Crystal & Symmetry & System & Theory & Result \\
\hline
wurtzite AlN & P63mc & Ge on N's site, charge +2, spin 3/2, about C3v symmetry, nucleus: Al with 4 N at 1.86 to 1.90 Å, 4.9 Å from the atom with the most spin, mean of 6 alike & HSE06 & quadrupole coupling constant C$_{Q}$(²⁷Al) -3.79 MHz; EFG asymmetry parameter η 0.52; atomic spin population (Voronoi partitioning) 0.006 electrons; site-projected net spin of p character (PAW sphere) 0.003 electrons; atomic d spin population ρ$_{d}$ (PAW sphere) 0.002 electrons \\
alpha-Al$_{2}$O$_{3}$ & R$\bar{3}$c & $\mathrm{H_{i}}$-$\mathrm{Ge_{Al}}$, charge -1, spin 1/2, about C3 symmetry, nucleus: Al with 6 O at 1.90 to 1.93 Å, 2.99 Å from the atom with the most spin & PBEsol on HSE06 geometries & quadrupole coupling constant C$_{Q}$(²⁷Al) 1.46 MHz; atomic spin population (Voronoi partitioning) -0.001 electrons \\